| Compound | Symmetry | Method | Volume [Å³ per atom] |
|---|---|---|---|
| Sn11Li8SBr32 | C2/m, #12 | HSEsol | 31 |
| Fe4MoSb4 | I4/m, #87 | r²SCAN | 19 |